{"compound": "gaseous PtCl2(CO)", "system": "name: carbonyldichloroplatinum", "method": "CCSD(T)//ωB97X-D3(BJ)", "remark": "not checked against measurements", "vertical ionization energy [eV]": 9.99, "adiabatic ionization energy [eV]": 9.87, "vertical electron affinity [eV]": 2.49, "adiabatic electron affinity [eV]": 3.18, "anion vertical detachment energy [eV]": 3.71}
{"compound": "methylated amorphous SiO2 with 2.8 Si-CH3/nm² and 1.4 OH/nm² (model of SiOCH)", "system": "reaction Ru(tmm)(CO)3 → Ru(tmm)(CO)2* + CO (Ru(tmm)(CO)3 = tricarbonyl(trimethylenemethane)ruthenium) at a full inhibitor layer of tris(dimethylamino)(methyl)silane (bound by SiMe(NMe2)3 + H* → SiC5H15N2* + C2H7N; 0.7 per nm²), 1.45 nm² supercell", "method": "r²SCAN+rVV10", "remark": "one patch of a glass that a learned potential made; the slab may have a lower form", "reacting Ru-O distance at the transition state [Å]": 2.88, "reacting Ru-C distance at the transition state [Å]": 3.06}
{"compound": "amorphous HfO2 with 6.7 OH/nm²", "system": "tricarbonyl(trimethylenemethane)ruthenium adsorbed on a full inhibitor layer of trimethoxy(propyl)silane (bound by Si(nPr)(OMe)3 + H* → SiC5H13O2* + CH4O; 2.5 per nm²), less one molecule per cell,, lateral cell area 1.19 nm², under 10 Pa of gas", "method": "transition-state theory on optB88-vdW//r²SCAN+rVV10", "remark": "not checked against measurements; one patch of a glass that a learned potential made; with estimated vibrations", "log10 of the equilibrium fractional coverage by the intact molecule, ignoring reactions (250 °C)": -5.8}
{"compound": "bare Ta(110) slab", "system": "surface Ta atom (bonded to 14 Ta; 2.2 Å below the surface's top heavy atom; one of 16 alike)", "method": "RPBE ΔSCF on r²SCAN+rVV10 geometries", "core-level Ta 4f7/2 binding energy (from the Fermi level, calibrated to one measured line) [eV]": 21.58, "core-level Ta 4f7/2 binding-energy shift (relative to the substrate's own line) [eV]": 0.02}
{"compound": "five-coordinate site of α-AlF3(01-12)", "system": "reaction Al* + THF(g) → Al(THF)* at a top Al atom (originally bonded to 5 F), 1.92 nm² surface cell", "method": "RPBE//r²SCAN+rVV10", "remark": "not checked against measurements", "reaction energy of the ligand's uptake [eV]": -0.72}
{"compound": "bulk LaF3", "space_group": "P-3c1", "system": "etch reaction LaF3(s) + PMe3(g) → LaF3(PMe3)(g)", "method": "rev-vdW-DF2//r²SCAN+rVV10", "remark": "only r2SCAN+rVV10 has a lab check's verdict", "overall reaction energy per atom removed [eV]": 3.11}
{"compound": "decomposition of chemisorbed or physisorbed Ti(NH2)Cl4 to surface-bound Ti(NH)Cl4 and H on N/Ti-terminated TiN(100)", "method": "rev-vdW-DF2", "remark": "this method puts whole depositions too far uphill", "reaction energy (each species adsorbed separately) [eV]": 0.88}
{"compound": "the reaction CF3C(O)O* → CF3* + CO2* on Rh(111)", "method": "harmonic transition-state theory on RPBE//rev-vdW-DF2", "log10 of the forward rate constant in s⁻¹ (200 °C)": -10.0, "log10 of the forward rate constant in s⁻¹ (300 °C)": -5.9, "log10 of the forward rate constant in s⁻¹ (400 °C)": -3.1, "log10 of the backward rate constant in s⁻¹ (300 °C, per site at unit coverages)": -10.1}